AlBO4Zn (I-4), +1.6% biaxial strain in (001), no Poisson relaxation by vdW-DF3-opt1 -> strain energy Es 4.976 meV/atom, direction-averaged in-plane stress σip (positive for tension) 5.329 GPa
Mg2SeTe (R-3m), +1% strain applied along the [1-100] axis by LDA -> strain energy Es 0.640 meV/atom, tension-positive uniaxial stress 0.945 GPa